Calculated properties

| Crystal | System | Method | Remark | Result |
|---|---|---|---|---|
| free-standing (111) slab of monoclinic (P21/c) HfO<sub>2</sub> with 5 cation layers | double-sided HCl adsorption, 1 per side per 49 Å² cell | r2SCAN+rVV10 | not checked against measurements; sensitive to the arrangement of H | absolute value of the vacuum-level discontinuity across the film 0.00 eV; ionization potential change ΔI compared with the bare slab (bulk valence band top to vacuum level, both faces averaged) 0.77 eV |
| a free-standing (010) film of 6 cation layers cut from monoclinic (P21/c) Hf0.5Zr0.5O2 | Hf and Zr in alternate planes, with 1 × (O replaced by NH) on each face per 27 Å² cell | LDA on r2SCAN+rVV10 geometries | not checked against measurements; sensitive to the arrangement of H | absolute value of the vacuum-level discontinuity across the film 0.02 eV |
| a free-standing (100) film of 6 cation layers cut from polar orthorhombic (Pca21) ZrO2 | polar axis c, with 1 HCl taken up on each face per 26 Å² cell | PBEsol on r2SCAN+rVV10 geometries | not checked against measurements; sensitive to the arrangement of H | absolute value of the vacuum-level discontinuity across the film 0.00 eV |